Within HSE06, Mg6CoSn2 (P-62m) is found to have a D(E) averaged from about 0.4 eV below to about 0.4 eV above E_F of 0.289 states/eV per atom.

Within r2SCAN, Al substituting for Sn (site 2 of 3) in Sn3SbBi3 (P-1) (16.7% Al) is found to have a D(E) averaged from about 0.4 eV below to about 0.4 eV above E_F of 0.498 states/eV per atom.

Within PBEsol, Nb2Co3Sn (P6_3/mmc) is found to have a D(E) averaged from about 0.4 eV below to about 0.4 eV above E_F of 1.343 states/eV per atom, a Hill shear modulus of 80.45 GPa, an aggregate Young's modulus Y (VRH) of 215.1 GPa, an elastic constant C11 of 341.0 GPa, an elastic constant C12 of 146.5 GPa and an elastic constant C13 of 160.5 GPa.

Within r2SCAN, Ba3Pd3GaSi2Ge6 (Fmm2) is found to have a D(E) averaged from about 0.4 eV below to about 0.4 eV above E_F of 0.355 states/eV per atom and a mixing enthalpy with respect to I4mm BaPdSiGe2 and I4mm BaPdGaGe2 of -4.023 meV per atom.

Within PBEsol, substitutional cadmium on the aluminum site (CdAl) in Nb2Mo2AlC3 (P6_3/mmc) (doped with 16.7% cadmium) is found to have a D(E) averaged from about 0.4 eV below to about 0.4 eV above E_F of 0.438 states/eV per atom.

Substitutional germanium on the tin site (GeSn) in SrAuZn2Sn (I4mm) (doped with 20% germanium) was studied in TASK, where its D(E) averaged from about 0.4 eV below to about 0.4 eV above E_F equals 0.289 states/eV per atom.

Neutral antisite aluminum on the palladium sublattice (AlPd) (4-fold site) in La2Pd3CuAl4 (P-4m2) (periodic cell with 30 atoms) was studied in r2SCAN+D3(BJ)-ATM+SOC, where its D(E) averaged from about 0.4 eV below to about 0.4 eV above E_F equals 0.629 states/eV per atom.

Pt9CuSn2 (P4/mmm) was studied in PBEsol, where its D(E) averaged from about 0.4 eV below to about 0.4 eV above E_F equals 0.749 states/eV per atom.

Within HSE12, substitutional antimony on the aluminum site (SbAl) in Ti3AlC2 MAX phase (on 1 of 8 sublattice sites) is found to have a D(E) averaged from about 0.4 eV below to about 0.4 eV above E_F of 0.212 states/eV per atom.

PtPdAgB (R3m) was studied in r2SCAN, where its D(E) averaged from about 0.4 eV below to about 0.4 eV above E_F equals 0.224 states/eV per atom.

LaPd3In2 (P6_3/mmc) was studied in vdW-DF-C09, where its D(E) averaged from about 0.4 eV below to about 0.4 eV above E_F equals 0.547 states/eV per atom.

Within r2SCAN, substitutional platinum on the rhodium site (PtRh) in Y2RhSi2 (C2/m) (on 1 of 6 sublattice sites) is found to have a D(E) averaged from about 0.4 eV below to about 0.4 eV above E_F of 0.561 states/eV per atom.